DFT results

According to r²SCAN+rVV10, a near-interface Si dangling bond with two Si and one Ge back-bonds in the HfO2/SiO2/Si-strained Si0.75Ge0.25(001) stack (0.4 Å into the Si0.75Ge0.25 from interface 1, the upper (001) face of Si0.75Ge0.25 against SiO2, total charge 0, reaction: Si-H + H2O → Si-OH + H2) (remark: one path at one site in one model; the products have a lower arrangement; not checked against measurements) has an energy difference between final and initial states, E_f − Ei of 1.50 eV.
According to HSE06 hybrid DFT, a near-interface Si dangling bond (two C and one O back-bonds) at SiO2/3C-SiC(001) (0.8 Å into the 3C-SiC from interface 1, total charge +1, reaction: Si-H + H on an anion → bare Si + H2) (remark: one path at one site in one model; this method missed its lab check) has an energy difference between final and initial states, E_f − Ei of 0.24 eV.
According to HISS, vacant O site near the boundary between non-crystalline HfO2 and non-crystalline SiO2 (model 2) (5.4 Å into the amorphous HfO2 from interface 1, total charge 0, reaction: among the atoms of the O vacancy + H2, a step that breaks Hf-H, Hf-H, Hf-H and Hf-O and forms Hf-H, Hf-H, Hf-O, Hf-H and Hf-O) (remark: one path at one site in one model; not checked against measurements) has an energy difference between final and initial states, E_f − Ei of 0.05 eV.
According to HSE06 hybrid DFT, a dangling bond on an As atom bonded to two Ga atoms and one In atom close to the In0.5Ga0.5As(110)/Al2O3 interface (1.1 Å into the In0.5Ga0.5As from interface 2, the lower (110) face of In0.5Ga0.5As against Al2O3, total charge -1, reaction: As-H + H in a bond of the channel → bare As + H2) (remark: one path at one site in one model; the bonds that change differ from those named; the reactants have a lower arrangement; the products have a lower arrangement; not checked against measurements) has an energy difference between final and initial states, E_f − Ei of -1.00 eV.
At the LC-ωPBE level, a near-interface Si dangling bond backed by three Si, HfSiO4 on Si(001) (0.6 Å into the Si from interface 1, the upper (001) face of Si against HfSiO4, total charge 0, reaction: Si• + H2S → Si-SH + H) (remark: one path at one site in one model; the released atom ends up bonded, not free; an end point may not be fully relaxed; the path dips below its start; not checked against measurements) shows an energy difference between final and initial states, E_f − Ei of 0.41 eV.
At the HISS level, an O vacancy near the interface of amorphous ZrO2 on amorphous Al2O3 (1.9 Å into the amorphous Al2O3 from interface 1, total charge +2, reaction: H in the O vacancy + H on a nearby anion → the vacancy + H2) (remark: one path at one site in one model; an end point may not be fully relaxed; the reactants have a lower arrangement; the products have a lower arrangement; not checked against measurements) shows an energy difference between final and initial states, E_f − Ei of 0.17 eV.
At the RPBE level, a Si dangling bond (backed by two N and one O) near the interface of Si4O5N2 on Si(001) (1.9 Å into the amorphous Si4O5N2 from interface 1, total charge 0, reaction: Si• + H2S → Si-SH + H) (remark: one path at one site in one model; not checked against measurements) shows an energy difference between final and initial states, E_f − Ei of 0.74 eV.
At the r2SCAN meta-GGA level, an oxygen vacancy near the a-SiO2/β-Ga2O3(-201) interface (1.5 Å into the amorphous SiO2 from interface 1, total charge +1, reaction: among the atoms of Si-H-Si, a step that breaks Ga-O, O-Si and Si-H and forms Ga-O, Ga-O and O-H) (remark: one path at one site in one model; may include a change elsewhere in the stack; not checked against measurements) shows an energy difference between final and initial states, E_f − Ei of 1.46 eV.